First-principles data

When the reaction SiCl* + H* → HCl* + Si* on Si-terminated tetragonal MoSi2(112) precovered with 14.5 O per nm² (1.24 nm² cell) is calculated with harmonic transition-state theory on rev-vdW-DF2 (remark: this method missed its lab check on clean surfaces' barriers; the surface itself rearranges; the layer rearranges into a higher form than its reference, and a lower one may exist; the layer has a lower arrangement that the search missed; the barrier may be too high, as the path starts above the reactants' lowest state; may include a further rebuilding of the surface), the log10 of the forward reaction rate per site in s⁻¹ at unit coverages and 200 °C is -24.1, the log10 of the forward reaction rate per site in s⁻¹ at unit coverages and 300 °C is -17.6, the log10 of the forward reaction rate per site in s⁻¹ at unit coverages and 400 °C is -13.0 and the log10 of the reverse rate coefficient in s⁻¹ per surface site at 300 °C, for unit coverages of the reacting species is 3.7. We ran HSE06 on r2SCAN geometries on an O atom (bonded to 2 In and 2 Zn; 3.61 Å from the defect) at interstitial H (charge -1; as a hydroxyl; nearest metals Ga at 2.5 Å, In at 2.7 Å, Zn at 3.0 Å, In at 3.4 Å and In at 3.5 Å) in amorphous InGaZnO₄ generated with a cooling rate of 270 K/ps (remark: such values missed their lab check; a learned potential made the glass; it may ionize in a larger cell; metals trap two of the electrons, and in HSE06 such forms are almost never as stable as charge +1) and found that its C_Q(¹⁷O) is -1.27 MHz. We ran PBEsol on HSE06 geometries on Al on Si's site next to B on Si's site in alpha-quartz SiO2 [P3221] (charge -1, spin 1/2, about C1 symmetry, nucleus: Al with 4 O at 1.70 to 1.84 Å, part of the defect, 1.84 Å from the atom with the most spin) (remark: HSE06, which gave the structure, may spread the hole too far; the isotropic part lacks core polarization) and found that its ²⁷Al isotropic hyperfine coupling constant is -21.6 MHz and its ²⁷Al anisotropic hyperfine constant b (A∥ = a + 2b) is 0.96 MHz. When an O atom (bonded to 1 In and 3 Zn; 3.04 Å from the defect) at an O vacancy holding one H (charge +1; as H on metal; the missing O was bonded to 1 In, 1 Ga and 2 Zn; nearest metals Ga at 1.8 Å, Zn at 2.0 Å, In at 2.1 Å, Zn at 2.7 Å and Zn at 3.0 Å) in amorphous InGaZnO_x (In/Ga/Zn molar ratio 5/1/6) is calculated with LAK on r2SCAN geometries (remark: such values missed their lab check; a learned potential made the glass), the C_Q(¹⁷O) is 1.41 MHz. We ran DFT-HSE06 on an O vacancy near the interface of HfO2/SiO2 on Si(110) (2.5 Å into the amorphous SiO2 from interface 1, the upper (110) face of Si against SiO2, at a site bonded to 2 Si) (remark: one site in one model; one charge is only metastable; not converged with the cell's size; this method missed its lab check) and found that its thermodynamic charge-state transition energy (+2/0) from the top of the silicon valence band is -0.33 eV, its separation of the Si conduction-band bottom from the +2/0 charge-state transition level, E_CBM − ε is 1.45 eV, its (+2/0) charge transition level above the VBM of amorphous SiO₂ is 3.30 eV, its EC − Et (+2/0, a-SiO₂) is 4.17 eV, its (+2/0) charge transition level above the VBM of amorphous HfO₂ is 2.53 eV and its EC − Et (+2/0, a-HfO₂) is 3.03 eV. When N on C's site next to Si on C's site in C [Fd-3m] (charge +1, atom: N with 3 C at 1.54 Å and 1 Si at 1.72 Å, part of the defect) is calculated with HSE06 ΔSCF on r2SCAN geometries (remark: such values missed their lab check), the N 1s core-level binding energy shift relative to substitutional N on the C site in charge state +1 is -0.83 eV. We ran ωB97M(2) with measured sublimation enthalpies on the reaction Ru(CH2CHCH2)2(cod)(g) + 3/2 CH3OH(g) → Ru(s) + 14/3 CH3CHCH2(g) + 3/2 CO(g) (cod: 1,5-cyclooctadiene) (remark: the same calculation in ωB97M-V missed its lab check) and found that its reaction enthalpy at 298 K is 0.59 eV. When SiHCl₃ adsorbed on fluorinated β-Ga₂O₃(010) with 2.9 terminal and 8.7 bridging F per nm² (intact molecule, surface coverage 0.73 nm^-2) is calculated with rev-vdW-DF2//r2SCAN+rVV10 (remark: not checked against measurements; the surface is metastable, as it has a lower form; at best metastable, as a reacted form is lower in r2SCAN+rVV10), the adsorption energy (negative if bound) is -0.63 eV. When gaseous RuH(PF3)2 (name: hydridobis(trifluorophosphine)ruthenium) is calculated with ωB97M-V//ωB97X-D3(BJ), the energy of the optimised cation relative to the vertically ionised molecule is -0.66 eV and the E(anion, optimized) − E(anion, neutral geometry) is -0.65 eV. When HfCl4 adsorbed on a full inhibitor layer of aniline (bound by aniline + OH* → C6H6N* + H2O; 4.2 per nm²) on amorphous HfO₂ with 6.7 OH/nm² (lateral cell area: 1.19 nm²) is calculated with r2SCAN+rVV10 (remark: one patch of a glass that a learned potential made), the minimum Hf(molecule)–C(inhibitor) distance is 2.75 angstrom, the vertical distance of the precursor's Hf above the undisturbed layer's highest heavy atom is 0.4 angstrom and the total Bader charge of the adsorbed molecule is -0.09 e. We ran DFT-r2SCAN on P at the Σ7 symmetric tilt grain boundary of bcc W with boundary plane (321) and tilt axis [1̄11] (site of lowest segregation energy, one solute atom per 0.94 nm²) and found that its nearest W neighbour distance from the P solute is 2.29 angstrom, its Bader charge of the phosphorus solute is -1.23 e and its site volume of the P solute from Voronoi tessellation is 13.7 Å3. When a Hf atom (in C6H18HfN3; bonded to 3 N, and to 2 O of the surface) of the adsorbed product of the step Hf(NMe2)4 → Hf(NMe2)3* + NMe2* on clean hexagonal La₂O₃(0001) (surface coverage 0.83 nm⁻²) is calculated with r2SCAN on r2SCAN+rVV10 geometries (remark: the product may have lower forms; a little less sure, as it converged slowly), the Bader atomic charge q(Hf) in the core-hole final state, hole charge counted is 2.47 e and the adsorbate's uptake of Bader electrons in response to core ionisation (overstates the charge transfer) is 0.35. We ran DLPNO-CCSD(T)/CBS//B3LYP-D4 plus ωB97M-V/SMD solvation on the aqueous reaction HF + TiF3(NH2) → NH3 + TiF4 (undissociated molecules at 1 mol/L in pure water, no explicit solvent) (remark: checked against only a few measurements; the continuum hydrates HF too weakly) and found that its reaction Gibbs energy ΔrG at 25 °C is -71.7 kJ/mol. When the reaction O-H* + O-SiH2Cl* → (O)2SiH2* + HCl (later ligand exchange; following O-H* + SiH2Cl2 → O-SiH2Cl* + HCl; the grafted Si is bonded to one O of the surface) on hydroxylated α-Al₂O₃(0001) surface (15.3 bridging OH nm⁻²) (1.37 nm² slab cell) is calculated with rev-vdW-DF2//r2SCAN+rVV10 (remark: r2SCAN+rVV10 missed its lab check on barriers), the energy barrier is 0.50 eV, the reverse activation barrier with an intermediate as starting state is 0.15 eV and the maximum uphill energy along the full pathway through desorption, from any state to any later one is 0.73 eV. When a Fe-on-Al substitution (Fe_Al) in zinc-blende AlAs [F4̄3m, no. 216] is calculated with DD-RSH-CAM (remark: this method missed its lab check on levels), the emission bandwidth at 300 K for electron capture by a center of charge 0 is 0.22 eV. When the migration of a substitutional Sb impurity atom into a neighboring V_Mo in Mo [Im3̄m, no. 229] (jump vector (0.5, 0.5, 0.5) in fractional coordinates, jump length 2.73 Å) is calculated with r2SCAN + a wind-force scattering model (remark: this method missed its lab check; its sign is often wrong in transition metals), the K (= Z*w·ρ, j ∥ jump direction, negative along the electron flow) is 78 μΩ·cm. When an O atom (bonded to 4 Hf at 2.06 to 2.56 Å; 3.8 Å into the amorphous HfO2 from the electrode's outer plane) in a stack of amorphous HfO₂ film with TaN(001) top and bottom electrodes and 4.8 × 10¹⁴ cm⁻² of extra oxygen is calculated with LAK ΔSCF on r2SCAN geometries (remark: atoms' shifts narrowly missed their lab check; one small model of the interface; the stack has a lower, rebuilt form; the shift's zero is unsure by a few tenths of an eV), the O 1s BE shift (reference: mean peak position in amorphous HfO₂, 3–5.5 Å from the metal) is 0.33 eV. We ran DFT-r2SCAN on Li on Mg's site in rutile MgF2 [P42/mnm] and found that its shortest Li–F separation, defect charge 0 is 1.80 angstrom and its Li displacement from the ideal lattice site, charge state 0 is 0.29 angstrom. We ran ωB97M-V//ωB97X-D3(BJ) on the gas-phase dissociation GaMe2(iPr)⁺ → GaMe2⁺ + iPr (remark: not checked against measurements) and found that its energy of dissociation at 0 K is 0.97 eV. When vacancy-compensated Mg-doped HfO₂ (monoclinic, P21/c) with 6.25% Mg on cation sites and 3.12% vacancies on O sites (σ = 0, single SQS configuration, Hf₃₀Mg₂O₆₂) is calculated with DFT-PBEsol (remark: not checked against measurements), the energy relative to the polar o-phase (Pca2_1) is -60.7 meV per formula unit. When a regular Al-Sn bond near the interface of amorphous Al2O3 on SnO(001) (0.7 Å into the SnO from interface 1, total charge 0, reaction: Al-Sn + H2 → Al-H + H-Sn) is calculated with HSE06+D3(BJ) (remark: one path at one site in one model; not checked against measurements), the ETS − E(site⁰) − E(H₂, gas) is 2.59 eV and the relative energy of the final state (zero: separated neutral site and H₂ gas molecule) is 2.28 eV. We ran harmonic transition-state theory on rev-vdW-DF2 on the reaction CCCCC* → CCCC* + C* on Si-terminated NbSi2(10-12) (remark: this method missed its lab check on barriers; the surface itself rearranges) and found that its 200 °C forward rate constant, log10(k/s⁻¹) is -0.8, its 300 °C forward rate constant, log10(k/s⁻¹) is 1.5, its 400 °C forward rate constant, log10(k/s⁻¹) is 3.2 and its log10 of the reverse rate coefficient in s⁻¹ per surface site at 300 °C, for unit coverages of the reacting species is -2.3. We ran DFT-r2SCAN on Co diffusion in bulk bcc Nb (remark: this method missed its lab check) and found that its ΔE_sub of Co relative to the most stable Co state there is 0.00 eV and its E(Co interstitial or interstitialcy) − E(most stable Co state there) is 2.03 eV. When the reaction CH2NH2* → CHNH2* + H* on Si-terminated Mo3Si(110) is calculated with harmonic transition-state theory on RPBE//rev-vdW-DF2, the 200 °C forward rate constant, log10(k/s⁻¹) is 2.8, the 300 °C forward rate constant, log10(k/s⁻¹) is 4.5, the 400 °C forward rate constant, log10(k/s⁻¹) is 5.7 and the log10 of the reverse rate coefficient in s⁻¹ per surface site at 300 °C, for unit coverages of the reacting species is 10.0.